Computed values

formula	space group	case	method	remark	result
Ti2CN	P-3m1	-	GGA-PBE	-	mean atomic volume 10 Å^3/atom
KHg2	Imma	La substituting for K, 1 in 8	GGA-PBEsol	-	substitution energy -0.2 eV
hexagonal PdPtSi	P-62m, hexagonal	-	PET-OMat-S (machine-learned potential)	-	formation energy -0.7 eV atom⁻¹
α-Si$_3$N$_4$	-	point defect V$_{\mathrm{N}}$ (q = 0) (site 2 of 4), supercell of 28 atoms	GGA-PBEsol	-	total magnetic moment per cell 1 μB; largest local spin magnetic moment μ$_{spin}$ 0.108 μB
orthorhombic CoIrRu	Imm2, orthorhombic	(1 0 0) face, film thickness 6.7 Å	GGA-PBE	-	WF 4.6 eV
rhombohedral AlIn$_4$P$_5$	R3m, rhombohedral	-	PET-OMat-S (machine-learned potential)	-	bulk elastic modulus 62 GPa
orthorhombic RuTaO$_4$	Pmmm, orthorhombic	-	BLYP	doubtful: it includes the strain energy of another functional's geometry	formation energy -2.0 eV atom⁻¹
tetragonal Si$_2$CGe	I-42d, tetragonal	-	GGA-PBEsol	-	cell length a 4.969 Å; cell length c 9.603 Å; crystallographic density D$_x$ 3.945 g/cm^3; average nearest-neighbor distance 2.044 Å; mean interatomic distance between germanium and its 4 nearest neighbouring atoms 2.357 Å